Calculated properties

WMo₂S₆, free-standing 2D crystal | HSE06@PBE | CBM depth below vacuum: 3.78 eV
AlI₃, free-standing 2D crystal, biaxial strain ε∥ = +1% | HSE06 | CBM depth below vacuum: 3.52 eV
ZrMo₂O₈, free-standing 2D crystal | HSEsol | CBM depth below vacuum: 5.31 eV
SnSe₂, free-standing 2D crystal | revPBE | CBM depth below vacuum: 5.16 eV
SnPt₂S₂Te₃Se, free-standing 2D crystal, uniaxial strain of +2.4% parallel to the shortest primitive vector, no Poisson relaxation | r2SCAN (remark: doubtful) | CBM depth below vacuum: 4.18 eV
SnGeSb₄Se₈, free-standing 2D crystal | r2SCAN (remark: doubtful) | CBM depth below vacuum: 5.66 eV
GeS, free-standing 2D crystal | HSE06@PBE | CBM depth below vacuum: 3.10 eV
SnGeS₂, free-standing 2D crystal, fixed SnGeSe₂ cell | rev-vdW-DF2 | CBM depth below vacuum: 3.91 eV
Sn₃V₂O₈, free-standing 2D crystal, biaxial strain ε∥ = +2.4% | r²SCAN+rVV10 | CBM depth below vacuum: 3.55 eV
TiF₃, free-standing 2D crystal, biaxial strain ε∥ = -1% | HSEsol (remark: doubtful: this k-mesh is coarse for a metal) | CBM depth below vacuum: 3.93 eV
WMoS₄, free-standing 2D crystal | PBE | CBM depth below vacuum: 4.15 eV
ReNbS₂Te₂, free-standing 2D crystal | PW91 (remark: doubtful) | CBM depth below vacuum: 3.60 eV